At the DFT (PBEsol) level, CHgN2 [R-3m] shows an elastic stiffness constant C11 of 93.11 GPa, an elastic stiffness constant C12 of 73.89 GPa, an elastic stiffness constant C13 of 76.72 GPa, an elastic stiffness constant C33 of 206.8 GPa and an elastic stiffness constant C44 of 6.61 GPa. At the PET-OMat-S (machine-learned potential) level, Cl2IK [R-3m] shows an elastic stiffness constant C11 of 10.06 GPa, an elastic stiffness constant C12 of 13.03 GPa, an elastic stiffness constant C13 of 4.82 GPa, an elastic stiffness constant C33 of 4.24 GPa and an elastic stiffness constant C44 of 3.78 GPa.